DFT results

diamond(100)-(2×1), with one H on each dimer atom, after adsorbing 2.0 O per nm², reaction 1/2 O2(g) → O(surface), 1.01 nm² cell / r2SCAN+rVV10 (remark: this method missed its lab check on metals; a rebuilt layer, which a real surface needn't reach) / ΔEr averaged over coverage from 0 to this value -1.79 eV / average reaction energy from 1.0 per nm² to this coverage -1.82 eV
clean Ir(100) surface after uptake of 6.8 N atoms/nm², reaction NH3(g) → N(surface) + 3/2 H2(g), 1.18 nm² cell / rev-vdW-DF2//r2SCAN+rVV10 (remark: r2SCAN+rVV10 missed its lab check) / ΔEr averaged over coverage from 0 to this value 0.65 eV
clean Rh(100) surface after uptake of 20.9 H atoms/nm², reaction 1/2 H2(g) → H(surface), 1.15 nm² cell / rev-vdW-DF2//r2SCAN+rVV10 (remark: r2SCAN+rVV10 missed its lab check; r2SCAN+rVV10's magnetism here may be an artefact) / ΔEr averaged over coverage from 0 to this value -0.43 eV / average reaction energy from 13.9 per nm² to this coverage -0.31 eV
initially bare bixbyite-type Y₂O₃(111) after O → 2 Br exchange at 0.5 O sites per nm², reaction O(surface) + Br2(g) → 2 Br(surface) + 1/2 O2(g), 1.94 nm² cell / r2SCAN+rVV10 (remark: not checked against measurements) / ΔEr averaged over coverage from 0 to this value -2.62 eV
fluorinated rutile GeO₂(110) (5.6 terminal F/nm², 5.6 bridging F/nm²) after replacement of 0.9 O/nm² with 2 F each, reaction O(surface) + 2 HF(g) → 2 F(surface) + H2O(g), 1.07 nm² cell / rev-vdW-DF2//r2SCAN+rVV10 (remark: not checked against measurements; a rebuilt layer, which a real surface needn't reach; sensitive to the slab's thickness) / ΔEr averaged over coverage from 0 to this value 0.09 eV
clean Au(100) surface after uptake of 17.8 S atoms/nm², reaction 1/2 S2(g) → S(surface), 1.34 nm² cell / rev-vdW-DF2//r2SCAN+rVV10 (remark: r2SCAN+rVV10 missed its lab check; a rebuilt layer, which a real surface needn't reach) / ΔEr averaged over coverage from 0 to this value -0.85 eV / average reaction energy from 11.9 per nm² to this coverage -0.71 eV
initially clean Si(100)-p(2×2) with buckled dimers after adsorption of 1.7 I atoms per nm², reaction 1/2 I2(g) → I(surface), 1.18 nm² cell / r2SCAN+rVV10 (remark: this method missed its lab check on metals) / ΔEr averaged over coverage from 0 to this value -2.03 eV
N-covered InP(110) at a coverage of 1.4 N atoms/nm², starting from the clean surface, reaction N(g) → N(surface), 1.47 nm² cell / HSE06//r2SCAN+rVV10 (remark: r2SCAN+rVV10 missed its lab check on metals; a rebuilt layer, which a real surface needn't reach; this coverage is unstable against its neighbours, or a lower structure was missed) / ΔEr averaged over coverage from 0 to this value -4.06 eV
Ge(111) terminated with 1 ML Cl (one per top Ge atom) and carrying an extra 3.2 Cl/nm², reaction Cl(g) → Cl(surface), 1.25 nm² cell / RPBE//r2SCAN+rVV10 (remark: r2SCAN+rVV10 missed its lab check on metals; a rebuilt layer, which a real surface needn't reach) / ΔEr averaged over coverage from 0 to this value -1.86 eV
initially clean α-Al₂O₃(11̄02) after 1:2 replacement of oxygen by fluorine (1.6 O nm⁻² replaced), reaction O(surface) + 2 HF(g) → 2 F(surface) + H2O(g), 1.22 nm² cell / HSE06//r2SCAN+rVV10 (remark: not checked against measurements; a rebuilt layer, which a real surface needn't reach) / ΔEr averaged over coverage from 0 to this value -2.00 eV / average reaction energy from 0.8 per nm² to this coverage -2.05 eV
rearranged form of bare monoclinic ZrO2(001), after replacing 8.4 O per nm² by 2 F each, reaction O(surface) + 2 HF(g) → 2 F(surface) + H2O(g), 1.07 nm² cell / HSE06//r2SCAN+rVV10 (remark: not checked against measurements; a rebuilt layer, which a real surface needn't reach) / ΔEr averaged over coverage from 0 to this value -1.82 eV / average reaction energy from 5.6 per nm² to this coverage -1.18 eV
initially bare GaN(101̄0) with 1.0 N per nm² removed and 3 F put in place of each, reaction N(surface) + 3/2 F2(g) → 3 F(surface) + 1/2 N2(g), 0.99 nm² cell / rev-vdW-DF2//r2SCAN+rVV10 (remark: not checked against measurements) / ΔEr averaged over coverage from 0 to this value -11.09 eV